Rh₂AgZn₃ (P4/mmm), neutral Ag_Zn (next to 4 Ag, 4 Rh and 6 Zn), simulation box of 24 atoms by r2SCAN+SOC -> DOS within ~0.4 eV of EF 0.347 states/eV per atom
PrZn₃P₃ (P6₃/mmc), Ga_Zn (3-fold site), substituted fraction x = 1/18 by hybrid DFT (HSE06) (remark: doubtful: the cells may be in different spin or electronic states, so their differences needn't come from the stated change) -> DOS within ~0.4 eV of EF 0.105 states/eV per atom, spin polarisation in the vicinity of the Fermi level 26.42 %, net spin magnetization integrated over the cell 12.71 μB, maximum atom-resolved spin moment 2.001 μB
Ba₄In₂O (P2₁/m), S_O, substituted fraction x = 1/4 by DFT (PBEsol) -> DOS within ~0.4 eV of EF 0.790 states/eV per atom
Ti2Sn (P63/mmc), Au substituting for Sn, 1 in 12 by r2SCAN+SOC -> DOS within ~0.4 eV of EF 0.876 states/eV per atom
Zr₂AuC (P6₃/mmc), Si_C, substituted fraction x = 1/8 by DFT (r2SCAN) -> DOS within ~0.4 eV of EF 0.649 states/eV per atom
Mg₃LaY₂Ag₃ (Amm2) by HSE12 -> DOS within ~0.4 eV of EF 0.591 states/eV per atom
Co₂Ni₂GeSi₃ (Pm), neutral Si_Ge, simulation box of 32 atoms by AM05 -> DOS within ~0.4 eV of EF 0.358 states/eV per atom
Zr₅Ga₃ (I4/mcm) by DFT-LDA -> DOS within ~0.4 eV of EF 1.056 states/eV per atom